DFT results

Pd6Cu2Au (Fmmm) / DFT (r2SCAN) / unscreened plasma energy of free electrons 5.92 eV / least unscreened plasma energy over polarisations 5.70 eV / plasmonic quality −ε1/ε2 at 633 nm 0.72 / sunlight absorbed by an opaque piece 29 % / daylight through a 10 nm film 26 % / width of hyperbolic range 0.00 eV
La4Mg3Ni2 (P2/m) / DFT (r2SCAN) / unscreened plasma energy of free electrons 2.76 eV / least unscreened plasma energy over polarisations 2.61 eV / lowest plasmon 11.25 eV / plasmonic quality −ε1/ε2 at 633 nm 0.28 / sunlight absorbed by an opaque piece 39 % / daylight through a 10 nm film 27 %
Ba5SnCl5 (C2/m) / r2SCAN+rVV10 / unscreened plasma energy of free electrons 2.03 eV / least unscreened plasma energy over polarisations 1.73 eV / sunlight absorbed by an opaque piece 78 % / daylight through a 10 nm film 70 % / width of hyperbolic range 0.00 eV / mean interband ε2 from 800 to 2500 nm 3.5
Cu3Zn2Al (Cmmm) / DFT (r2SCAN) / unscreened plasma energy of free electrons 8.49 eV / least unscreened plasma energy over polarisations 8.38 eV / lowest plasmon 14.57 eV / sunlight absorbed by an opaque piece 26 % / daylight through a 10 nm film 26 % / width of hyperbolic range 0.00 eV
SrIn (Pmma) / DFT (r2SCAN) / unscreened plasma energy of free electrons 4.25 eV / least unscreened plasma energy over polarisations 3.03 eV / lowest plasmon 10.21 eV / plasmonic quality −ε1/ε2 at 633 nm 0.17 / sunlight absorbed by an opaque piece 37 % / daylight through a 10 nm film 27 %
Sc4Ni3Ga16 (P4/mmm) / DFT (r2SCAN) / unscreened plasma energy of free electrons 3.53 eV / least unscreened plasma energy over polarisations 2.48 eV / lowest plasmon 14.85 eV / sunlight absorbed by an opaque piece 38 % / daylight through a 10 nm film 14 % / width of hyperbolic range 0.00 eV
WCrB2 (Amm2) / DFT (r2SCAN) / unscreened plasma energy of free electrons 3.62 eV / least unscreened plasma energy over polarisations 3.33 eV / sunlight absorbed by an opaque piece 41 % / daylight through a 10 nm film 20 % / width of hyperbolic range 0.00 eV / mean interband ε2 from 800 to 2500 nm 50
Mg2RhSn2 (C2/m) / DFT (r2SCAN) / unscreened plasma energy of free electrons 4.77 eV / least unscreened plasma energy over polarisations 3.51 eV / lowest plasmon 14.03 eV / plasmonic quality −ε1/ε2 at 633 nm 0.07 / sunlight absorbed by an opaque piece 38 % / daylight through a 10 nm film 27 %
NiCu4 (R-3m) / DFT (r2SCAN) / unscreened plasma energy of free electrons 7.29 eV / least unscreened plasma energy over polarisations 6.87 eV / lowest plasmon 10.56 eV / plasmonic quality −ε1/ε2 at 633 nm 0.84 / sunlight absorbed by an opaque piece 26 % / daylight through a 10 nm film 30 %
CuAu6Ga (I4/mmm) / DFT (r2SCAN) / unscreened plasma energy of free electrons 7.48 eV / least unscreened plasma energy over polarisations 6.57 eV / plasmonic quality −ε1/ε2 at 633 nm 2.7 / sunlight absorbed by an opaque piece 22 % / daylight through a 10 nm film 47 % / width of hyperbolic range 0.00 eV
Sr3Pd8Au (R-3m) / DFT (r2SCAN) / unscreened plasma energy of free electrons 2.67 eV / least unscreened plasma energy over polarisations 1.97 eV / lowest plasmon 8.94 eV / plasmonic quality −ε1/ε2 at 633 nm 0.18 / sunlight absorbed by an opaque piece 43 % / daylight through a 10 nm film 26 %
tetragonal mercury oxide / DFT (r2SCAN) / unscreened plasma energy of free electrons 2.62 eV / least unscreened plasma energy over polarisations 2.06 eV / lowest plasmon 0.92 eV / width of clear window above plasmon 0.48 eV / sunlight absorbed by an opaque piece 71 % / daylight through a 10 nm film 53 %
TaV2Sn (P4/mmm) / DFT (r2SCAN) / unscreened plasma energy of free electrons 2.58 eV / least unscreened plasma energy over polarisations 2.44 eV / lowest plasmon 18.78 eV / sunlight absorbed by an opaque piece 45 % / daylight through a 10 nm film 16 % / width of hyperbolic range 0.00 eV
NiB (I41/amd) / DFT (r2SCAN) / unscreened plasma energy of free electrons 4.27 eV / least unscreened plasma energy over polarisations 3.61 eV / sunlight absorbed by an opaque piece 44 % / daylight through a 10 nm film 24 % / mean interband ε2 from 800 to 2500 nm 28
Y2RuIr3P4 (P-4m2) / DFT (r2SCAN) / unscreened plasma energy of free electrons 3.88 eV / least unscreened plasma energy over polarisations 2.51 eV / lowest plasmon 20.66 eV / sunlight absorbed by an opaque piece 52 % / daylight through a 10 nm film 32 % / width of hyperbolic range 0.00 eV
HfFeRhSn (F-43m) / DFT (r2SCAN) / unscreened plasma energy of free electrons 2.87 eV / lowest plasmon 15.43 eV / sunlight absorbed by an opaque piece 52 % / daylight through a 10 nm film 32 % / mean interband ε2 from 800 to 2500 nm 28
La4GeAsI2 (P2/m) / r2SCAN+rVV10 / unscreened plasma energy of free electrons 2.84 eV / least unscreened plasma energy over polarisations 1.78 eV / lowest plasmon 11.80 eV / sunlight absorbed by an opaque piece 60 % / daylight through a 10 nm film 60 % / width of hyperbolic range 0.40 eV
Ag6Ga5 (C2/m) / DFT (r2SCAN) / unscreened plasma energy of free electrons 6.42 eV / least unscreened plasma energy over polarisations 4.95 eV / lowest plasmon 11.06 eV / plasmonic quality −ε1/ε2 at 633 nm 1.4 / sunlight absorbed by an opaque piece 19 % / daylight through a 10 nm film 19 %
ErNiGe2 (Immm) / DFT (r2SCAN) / unscreened plasma energy of free electrons 4.03 eV / least unscreened plasma energy over polarisations 2.90 eV / lowest plasmon 16.80 eV / sunlight absorbed by an opaque piece 46 % / daylight through a 10 nm film 24 % / width of hyperbolic range 0.00 eV
CaPtInSn (Cmc21) / DFT (r2SCAN) / unscreened plasma energy of free electrons 4.32 eV / least unscreened plasma energy over polarisations 3.87 eV / lowest plasmon 12.36 eV / sunlight absorbed by an opaque piece 43 % / daylight through a 10 nm film 28 % / width of hyperbolic range 0.00 eV
Ta3Al (Cmcm) / DFT (r2SCAN) / unscreened plasma energy of free electrons 2.90 eV / least unscreened plasma energy over polarisations 2.62 eV / lowest plasmon 20.80 eV / sunlight absorbed by an opaque piece 41 % / daylight through a 10 nm film 19 % / width of hyperbolic range 0.00 eV
Pd8Ga2Si (C2/m) / DFT (r2SCAN) / unscreened plasma energy of free electrons 4.10 eV / least unscreened plasma energy over polarisations 3.62 eV / plasmonic quality −ε1/ε2 at 633 nm 0.26 / sunlight absorbed by an opaque piece 38 % / daylight through a 10 nm film 26 % / width of hyperbolic range 0.00 eV
La2IrGe3 (Pmm2) / DFT (r2SCAN) / unscreened plasma energy of free electrons 2.51 eV / least unscreened plasma energy over polarisations 1.89 eV / lowest plasmon 13.84 eV / sunlight absorbed by an opaque piece 48 % / daylight through a 10 nm film 25 % / width of hyperbolic range 0.00 eV
La8RhAl2 (Immm) / DFT (r2SCAN) / unscreened plasma energy of free electrons 2.55 eV / least unscreened plasma energy over polarisations 2.42 eV / lowest plasmon 10.59 eV / plasmonic quality −ε1/ε2 at 633 nm 0.37 / sunlight absorbed by an opaque piece 35 % / daylight through a 10 nm film 21 %